Compound; Symmetry; System; Method; Remark; Specific surface energy [J/m2]
ordered Ge₀.₅Sn₀.₅O₂(010) surface; Cmmm; 6.6 Å film; PBE; -; 0.8
Ti3MoSi2C6; C2; (100) surface, 9.7 Å film; PET-OMAD-S (machine-learned potential); -; 1.7
Ga₂CrMn(110) surface; Fm-3m; 6.2 Å film; LDA; -; 1.8
alpha-NaFeO2-type potassium bismuth sulfide(11-20) surface; -; 12.3 Å film; PBEsol; -; 0.4
AlGa₄P₂As₃(11-20) surface; R3m; 5.9 Å film; r²SCAN; doubtful: it includes the strain energy of another functional's geometry; 0.8
Ru₂HfSrGe₂(100) surface; Pmn2₁; 6.6 Å film; PET-OMat-S (machine-learned potential); -; 1.1
rock-salt silver chloride(110) surface; -; 3.8 Å film; PW91; doubtful: it includes the strain energy of another functional's geometry; 0.2
ordered W₀.₅Mo₀.₅(010) surface; Cmmm; 4.4 Å film; PBEsol; -; 3.2